Relaxed structures from a DFT study of the reaction H(g) + Cl* → HCl(g) (abstraction by a radical) at a surface C atom on otherwise H-covered diamond(110)

They can include metastable forms and reference structures, such as a clean host or a free molecule. Learned potentials proposed many of the starting structures, and made any amorphous part.

A slab (C96ClH47), relaxed in r2SCAN+rVV10 with the first 48 atoms held:
144
Lattice="10.0618 0 0 0 10.6722 0 0 0 22.5" pbc="T T F"
H 0 0.266 6
H 2.515 0.266 6
H 5.031 0.266 6
H 7.546 0.266 6
H 1.258 2.402 6
H 3.773 2.402 6
H 6.289 2.402 6
H 8.804 2.402 6
H 0 3.823 6
H 2.515 3.823 6
H 5.031 3.823 6
H 7.546 3.823 6
H 1.258 5.96 6
H 3.773 5.96 6
H 6.289 5.96 6
H 8.804 5.96 6
H 0 7.381 6
H 2.515 7.381 6
H 5.031 7.381 6
H 7.546 7.381 6
H 1.258 9.517 6
H 3.773 9.517 6
H 6.289 9.517 6
H 8.804 9.517 6
C 0 0.889 6.882
C 2.515 0.889 6.882
C 5.031 0.889 6.882
C 7.546 0.889 6.882
C 1.258 1.779 6.882
C 3.773 1.779 6.882
C 6.289 1.779 6.882
C 8.804 1.779 6.882
C 0 4.447 6.882
C 2.515 4.447 6.882
C 5.031 4.447 6.882
C 7.546 4.447 6.882
C 1.258 5.336 6.882
C 3.773 5.336 6.882
C 6.289 5.336 6.882
C 8.804 5.336 6.882
C 0 8.004 6.882
C 2.515 8.004 6.882
C 5.031 8.004 6.882
C 7.546 8.004 6.882
C 1.258 8.893 6.882
C 3.773 8.893 6.882
C 6.289 8.893 6.882
C 8.804 8.893 6.882
C 0 -0.001 8.123
C 1.258 2.67 8.125
C 3.772 2.669 8.125
C 6.29 2.669 8.125
C 8.804 2.67 8.125
C 5.031 3.549 8.14
C 0 3.557 8.125
C 2.516 3.558 8.125
C 7.546 3.558 8.125
C 1.258 6.226 8.125
C 3.775 6.224 8.127
C 6.286 6.224 8.127
C 8.804 6.226 8.125
C 0 7.113 8.125
C 2.516 7.113 8.125
C 5.031 7.113 8.126
C 7.546 7.113 8.125
C 1.256 9.785 8.123
C 3.773 9.784 8.124
C 6.289 9.784 8.123
C 8.805 9.785 8.123
C 2.515 10.67 8.123
C 5.031 10.669 8.122
C 7.547 10.67 8.123
C 0 0.892 9.384
C 2.513 0.89 9.384
C 5.031 0.888 9.38
C 7.549 0.89 9.384
C 1.256 1.775 9.385
C 3.772 1.769 9.373
C 6.29 1.769 9.373
C 8.805 1.775 9.385
C 2.516 4.449 9.388
C 7.546 4.449 9.388
C 0 4.45 9.387
C 5.031 4.463 9.436
C 1.258 5.334 9.388
C 3.769 5.338 9.398
C 6.292 5.338 9.398
C 8.804 5.334 9.388
C 0 8.008 9.385
C 2.513 8.012 9.383
C 5.031 8.01 9.386
C 7.549 8.012 9.383
C 1.256 8.893 9.383
C 3.773 8.893 9.384
C 6.289 8.893 9.384
C 8.805 8.893 9.383
C 1.257 2.684 10.616
C 3.76 2.663 10.613
C 6.302 2.663 10.614
C 8.805 2.684 10.616
C 0 3.54 10.617
C 2.514 3.536 10.615
C 5.031 3.474 10.64
C 7.548 3.536 10.615
C 1.259 6.248 10.616
C 8.803 6.248 10.616
C 3.764 6.259 10.616
C 6.298 6.259 10.616
C 0 7.098 10.617
C 2.511 7.109 10.611
C 5.031 7.103 10.618
C 7.551 7.109 10.611
C 1.257 9.801 10.615
C 3.773 9.802 10.616
C 6.289 9.802 10.616
C 8.805 9.801 10.615
C 0 10.655 10.616
C 2.514 10.653 10.616
C 5.031 10.655 10.615
C 7.547 10.653 10.616
H 0 0.579 11.531
H 2.511 0.575 11.533
H 5.031 0.58 11.531
H 7.551 0.575 11.533
H 3.746 2.049 11.512
H 6.316 2.049 11.512
H 1.257 2.089 11.532
H 8.805 2.089 11.532
H 0 4.135 11.533
H 2.526 4.125 11.532
H 7.536 4.125 11.532
H 1.266 5.654 11.534
H 3.75 5.671 11.526
H 6.312 5.671 11.526
H 8.796 5.654 11.534
H 0 7.694 11.532
H 2.509 7.704 11.527
H 5.031 7.696 11.535
H 7.553 7.704 11.527
H 1.256 9.204 11.529
H 3.774 9.205 11.53
H 6.287 9.205 11.53
H 8.806 9.204 11.529
Cl 5.031 4.068 12.493
